HSE06 on r2SCAN geometries gives an O atom (bonded to 1 In, 1 Ga and 2 Zn at 1.90 to 2.14 Å) in amorphous In-Ga-Zn oxide (In:Ga:Zn = 4:1:1) (defect-free, quenched sample 7) (remark: such values missed their lab check; a learned potential made the glass) a ¹⁷O quadrupolar coupling constant C_Q of 3.11 MHz. HSE06 ΔSCF on r2SCAN+rVV10 geometries predicts that a Cl atom (in ClH2Si; bonded to Si, and to Ti of the surface) of reacted SiH2Cl2 (split into ClH2Si (on O and Ti) and Cl (on Ti)) on TiO<sub>2</sub>(101) (anatase, clean surface) (surface coverage 0.86 nm⁻²) (remark: not checked against measurements; other products may be lower) has a ΔBE(Cl 2p3/2) vs. Cl bonded to Si in SiH<sub>2</sub>Cl<sub>2</sub>(g) of -1.39 eV. optB88-vdW//rev-vdW-DF2 gives the reaction AlH3(N(CH3)3)* → AlH3* + N(CH3)3* on Al/Sc-terminated Al3Sc(111) precovered with 3.0 (Cp) per nm² (A = 2.03 nm²) (remark: the same calculation in rev-vdW-DF2 missed its lab check on clean surfaces' barriers; the surface itself rearranges; may include a further rebuilding of the surface; no saddle was found on the path) a proposed-path barrier height above the adsorbed initial state of 0.68 eV. r2SCAN meta-GGA predicts that an In atom (bonded to 5 O and 1 H; to 6 O without the defect; 2.01 Å from the defect) at an O vacancy with one H 3.6 Å away (charge -1; as H on metal; the missing O was bonded to 2 In and 1 Zn; the metals nearest to the vacant site are In at 1.6 Å, In at 2.1 Å, In at 2.2 Å, Zn at 2.6 Å and Zn at 3.1 Å) in In-Ga-Zn oxide (amorphous, 3:1:1 metal atomic ratio) (remark: not checked against measurements; a learned potential made the glass; it may ionize in a larger cell; metals trap two of the electrons, and in HSE06 such forms are almost never as stable as charge +1; without the cell's charged background, about 0.2 eV higher per unit of positive charge; with the core hole its sign may differ) has an In 1s binding energy shift without final-state effects, relative to the In average in the defect-free film of 0.29 eV and an In 1s BE shift (initial state only, same atom, defective minus pristine) of 0.83 eV.